Computed values

Crystal & Symmetry & Case & Functional & Remark & Result \\
\hline
tungsten telluride & - & freestanding sheet & r2SCAN meta-GGA & - & ionization energy 4.87 eV \\
alpha-titanium(III) chloride & - & freestanding sheet, layer count 1 & optB88-vdW & - & net magnetic moment 0.25 μB/atom \\
tetragonal strontium hafnate & No. 140 & (100) facet, 11.4 Å thick & DFT (PBEsol) & - & surface energy 1.31 J/m2 \\
costibite (cobalt antimony sulfide) & - & (100) facet, 3.6 Å thick & r2SCAN meta-GGA & doubtful: it includes the strain energy of another functional's geometry & surface energy 0.83 J/m2 \\